DFT results

Calculations on polar orthorhombic (Pca21) HfO2 with In on 12.5% of the cation sites and Ta on 12.5% of the cation sites (no applied stress, one SQS realization with cell contents Hf24In4Ta4O64) with DFT (PBEsol) yield an orientationally averaged static dielectric constant, clamped cell of 23.4, a static dielectric constant along the long a axis at fixed strain of 21.0, a strain-clamped static dielectric constant ε_bb of 25.8 and a low-frequency dielectric constant along [001], the polar axis, at constant strain of 23.5.
Calculations on the reaction CCHCH2CCCH2CHC* + O* → CCHCH2CCCHCHC* + OH* on Rh(211) with r2SCAN+rVV10//rev-vdW-DF2 (remark: the same calculation in rev-vdW-DF2 missed its lab check; the slab's lower magnetic state isn't used) yield an activation barrier with respect to the separately adsorbed reactants of 0.96 eV.
Calculations on a Zn atom (bonded to 4 O; 2.67 Å from the defect) at an O vacancy holding one H (charge +1; as H on metal; the missing O was bonded to 1 In, 1 Ga and 1 Zn; nearest metals Ga at 2.0 Å, In at 2.1 Å, Zn at 2.7 Å, In at 3.1 Å and Ga at 3.4 Å) in InGaZnO4 quenched into the amorphous state at 270 K ps⁻¹ with LAK on r2SCAN geometries (remark: such values missed their lab check; a learned potential made the glass; the sign means little, as η is near 1) yield a ⁶⁷Zn quadrupole coupling constant (C_Q) of -27.1 MHz.
With r2SCAN meta-GGA, we obtain for hexagonal SrAu5 [P6/mmm] (cell and coordinates from the r²SCAN meta-GGA) a Fermi velocity averaged over the Fermi surface of 10.2 ×10⁵ m/s.
Calculations on C-doped m-HfO2 (P21/c), 6.25 cat% C (no applied stress, one SQS realization with cell contents Hf30C2O64) with r2SCAN meta-GGA (remark: not checked against measurements) yield an energy difference from the polar Pca2_1 phase, E − E(Pca2_1) of -64.4 meV per formula unit.
With LAK on r2SCAN geometries, we obtain for 4H-SiC (P63mc) with Sb on 6.25% of the Si sites (3.0×10²¹ cm⁻³) (periodic array of neutral dopants, site beside 4 C (quasi-cubic), at the undoped r2SCAN lattice, site symmetry 3m, no spin-orbit coupling) (remark: not checked against measurements; another form is close in energy, and other methods may prefer it) a Fermi level relative to the conduction band minimum in the rigid-band model of the undoped host with the same number of electrons of 0.533 eV and a N(E_F) of the undoped host with rigid bands filled to the same electron concentration of 1.1e+22 per eV per cm³.
Calculations on hexagonal Hf5NiSn3 [P6_3/mcm] (cell and coordinates from the r²SCAN meta-GGA) with PBEsol + Boltzmann transport with a constant mean free path (remark: not checked against measurements) yield a three-axis-averaged transverse orbital Δρ/ρ(0) at Bℓ = 100 T nm (ℓ the mean free path) of 4.8 %, a three-axis-averaged transverse orbital Δρ/ρ(0) at Bℓ = 1000 T nm (ℓ the mean free path) of 100 %, an orbital Δρ_∥/ρ_0 averaged over three axes at Bℓ = 100 T·nm of 2.9 % and an orbital Δρ_∥/ρ_0 averaged over three axes at Bℓ = 1000 T·nm of 41 %.
Calculations on CHC-covered Ni-terminated δ-Ni2Si(100), indexed with b < a < c (slab cell with a surface area of 1.05 nm²) with rev-vdW-DF2 (remark: not checked against measurements; the surface itself rearranges) yield a mean formation energy per adsorbate at 8.6 per nm², against CH4(g) and H2(g) of 3.63 eV.
Calculations on Si–O bond cleavage in Si(OH)3-OB(OH)2 (a borosilicate glass cluster model) by H3PO4 in aqueous solution (3 added explicit waters, c(etchant) = 1 mol/L, along the associative path) with LC-ωPBE-D3(BJ)/SMD//B3LYP-D4 (remark: this method missed its lab check) yield a Gibbs free energy of the reactant complex relative to the separated reactants at 25 °C of 7.5 kJ mol⁻¹, a Gibbs free energy of the first transition state (Si-O bond formation) relative to the separated reactants at 25 °C of 46.4 kJ mol⁻¹, a G_rel of the intermediate (adduct, 25 °C, separated reactants as reference) of 38.5 kJ mol⁻¹, a Gibbs free energy of TS2 (Si–O bond cleavage with H transfer) relative to the separated reactants at 25 °C of 59.6 kJ mol⁻¹ and a Gibbs free energy of the product complex relative to the separated reactants at 25 °C of 19.1 kJ mol⁻¹.
With binary-encounter-Bethe (BEB) theory on Hartree-Fock orbitals with an ωB97M-V threshold, we obtain for gaseous Si(OH)(OMe)3 (name: hydroxytrimethoxysilane) (remark: not checked against measurements) a maximum total electron ionization cross section σ_max of 16.7 Å² and an electron energy at which the ionization cross section peaks of 88 eV.
With DFT (PBEsol), we obtain for bismuth impurity at the CSL Σ9 (221)[1-10] symmetric tilt boundary in fcc gold (A = 0.77 nm² per solute) (remark: only its sign in r2SCAN was checked against measurements) a change in Griffith work of interfacial separation per solute atom (Rice-Wang, negative if embrittling), solute at the energetically preferred site on either fracture surface of -0.98 eV.
Calculations on the reaction O-H* + Ru(tmm)(CO)3 → O-Ru(CO)3(tmm·H)* (Ru(tmm)(CO)3 = tricarbonyl(trimethylenemethane)ruthenium) at a full inhibitor layer of 1,3-dimethylimidazol-2-ylidene (bound by IMe + H* → C5H9N2*; 0.7 per nm²) on methylated amorphous SiO2 as a model for SiOCH, with 2.8 Si–CH3 nm⁻² and 1.4 OH nm⁻² (in-plane cell area 1.45 nm²) with r2SCAN+rVV10 (remark: not checked against measurements; from a constrained structure, not a true saddle; one patch of a glass that a learned potential made; the slab may have a lower form; the true top may be higher) yield an apparent barrier (transition state vs. separated reactants) of 0.44 eV, a transition-state energy relative to the adsorbed state of 0.99 eV and a shift of the transition-state energy by the inhibitor, inhibited less uninhibited surface, each at its best site of -0.02 eV.
Calculations on the etch step *AlCl + HCl(g) → *AlCl-Cl + H (on 1 O) (HCl splitting its H-Cl bond; once the site has reacted with 1 HCl) on bare (0001) face of alpha-phase Al2O3 (1.37 nm² slab cell) with transition-state theory on ωB97M-V//r2SCAN+rVV10 (remark: not checked against measurements; a barrierless path may exist) yield a log10 of the pseudo-first-order rate constant in s⁻¹ per free site, from the gas at 1 Torr and 250 °C of 1.7, a log10 of the pseudo-first-order rate constant in s⁻¹ per free site, from the gas at 1 Torr and 600 °C of 1.9, a lg(k/s⁻¹) at 25 °C, reactant already adsorbed of -1.6, a lg(k/s⁻¹) at 250 °C, reactant already adsorbed of 4.3 and a lg(k/s⁻¹) at 600 °C, reactant already adsorbed of 7.5.
With transition-state theory on ωB97M-V//r2SCAN+rVV10, we obtain for the ligand transfer F* + BCl3 → Cl* + BFCl2, which hands Cl to a top Al atom (originally bonded to 5 F) on α-AlF3(01-12) (CN = 5 site) (1.92 nm² slab cell) (remark: r2SCAN+rVV10 missed its lab check on barriers; a lower path may exist; the products lie above the transition state; the saddle may be that of another motion) a lg(k/s⁻¹) at 150 °C, reactant already adsorbed of 7.5, a lg(k/s⁻¹) at 250 °C, reactant already adsorbed of 8.6 and a lg(k/s⁻¹) at 350 °C, reactant already adsorbed of 9.3.
Calculations on interstitial H in amorphous Ga2O3 with HISS (remark: a learned potential made the glass; not checked against measurements; some of its traps are shallow in r2SCAN, and may ionise in a larger cell) yield a σ[E(OH + 2 adjacent trapped e⁻) − E(hydride)] across sites for q = -1 of 0.52 eV.
With r2SCAN+rVV10, we obtain for an isolated slab with 8 metal-atom layers built from bulk P42/nmc Hf0.5Zr0.5O2 in the (100) orientation (1 NH-for-O substitution(s) per 37 Å² surface cell on each side, layer-by-layer Hf/Zr ordering, indices of the 3.6 × 3.6 × 5.2 Å bulk cell) (remark: not checked against measurements; the film left that phase as it relaxed, and what it became depends on the search; sensitive to the arrangement of H) a vacuum-level difference ΔE_vac between the two sides (absolute value) of 0.00 eV.
With DFT (PBEsol), we obtain for Ti3 cluster adsorbed on clean TiN(100) (most stable structure located, not reacted with the substrate) (remark: the same calculation in r2SCAN+rVV10 missed its lab check; its magnetic state differs between methods) an energy released per atom when isolated adatoms aggregate into the cluster (positive if exothermic) of 1.04 eV, an adatom detachment energy (one atom, final state an isolated adatom) of 1.51 eV, an E_f/atom, referenced to the bulk metal of 1.34 eV and a binding energy per atom relative to free atoms (positive = bound) of 4.48 eV.
With DFT (PBEsol), we obtain for tetragonal Cu2As [P4/nmm] (cell and coordinates from the r²SCAN meta-GGA) a resistivity–mean free path product for transport along a, constant-λ approximation of 9.36 ×10⁻¹⁶ Ω m², a product of bulk resistivity and electron mean free path for current along c, with constant mean free path of 12.5 ×10⁻¹⁶ Ω m² and a constant-mean-free-path ρλ (harmonic mean over the three principal axes) of 10.2 ×10⁻¹⁶ Ω m².
Calculations on the monocation [Co(NCS)(H2O)5]⁺ in water solution (octahedral, quartet, ligand bound by 1 N; ligand, in any protonation state: thiocyanate) with ωB97M-V/SMD//B3LYP-D4 with no outer waters yield an intrinsic atomic orbital (IAO) charge of the Co atom of 1.43 e, an IAO charge on the NCS ligand of -0.85 e, a ⟨q_IAO⟩ of the H₂O ligands of 0.09 e, a most positive H atomic charge (IAO) of 0.434 e and a spin population at the Co center of 2.80.
With HSE06 ΔSCF on r2SCAN geometries, we obtain for the vacancy-oxygen pair (VGa–ON) in gallium(III) nitride (charge -2, atom: Ga with 1 O at 1.90 Å and 3 N at 1.92 to 1.95 Å, 1.9 Å from the defect) (remark: such values missed their lab check, which had only other elements) a Ga 2p core-electron binding energy shift (ΔCEBE) relative to the pristine lattice of -0.35 eV.
Calculations on an O atom (neighbours Zn at 1.85 Å (which has 4 O), Zn at 1.93 Å (4 O), In at 2.12 Å (6 O); 2.59 Å from the defect) at interstitial H (charge 0; as H on metal; nearest metals Zn at 1.7 Å, In at 1.9 Å, In at 3.4 Å, In at 3.5 Å and Zn at 3.6 Å) in amorphous mixed oxide of indium, gallium and zinc in the atomic proportions 3:1:1 with LAK on r2SCAN geometries (remark: a learned potential made the glass; the structure isn't a minimum in HSE06; this form is never the stable one in HSE06) yield a s-projected atomic spin population (PAW sphere) of 0.004 electrons and a p contribution to the atom's net spin in its projector augmented-wave (PAW) sphere of 0.118 electrons.
With r2SCAN+rVV10, we obtain for an N atom (bonded to 3 C and Al) of intact adsorbed AlH3(NMe3) on bare NiAl (110) substrate (1.08 nm⁻² coverage) a d(N–C) of 1.48 Å, a d(N–Al) of 2.07 Å and a z coordinate relative to the highest non-hydrogen atom of the slab without adsorbate of 3.6 Å.
With r2SCAN+rVV10, we obtain for Mn/1H-WSe2 monolayer with one upper-face Se monovacancy (one Mn atom, no substrate) (remark: this method missed its lab check) an E_sheet + E_free atom − E_sheet+atom at the most stable site of 3.31 eV, a saddle-point energy for permeation relative to the free atom of 0.32 eV, an energy of the Mn atom at its global minimum site, bulk Mn as reference of 0.14 eV, a ΔE_TS for passing through the sheet (ref. bulk Mn) of 3.78 eV, an energy at the most stable site relative to an adatom on the pristine sheet of -2.80 eV and a transition-state energy for passing through the sheet, relative to an adatom on the pristine sheet of 0.83 eV.
With HSE06 hybrid DFT, we obtain for Au on Si's site in diamond cubic Si [Fd-3m] (charge +1, spin 1, about Cs symmetry, nucleus: Si with 4 Si at 2.34 to 2.36 Å, 3.88 Å from the atom with the most spin, mean of 2 alike) (remark: the ground state is unsure; the isotropic part lacks core polarization) a ²⁹Si A-tensor principal component of least magnitude of -2.44 MHz, a ²⁹Si hyperfine parameter A_2 (principal values ordered by magnitude) of -2.77 MHz and a ²⁹Si HF tensor principal value A_ii (largest in magnitude) of -8.89 MHz.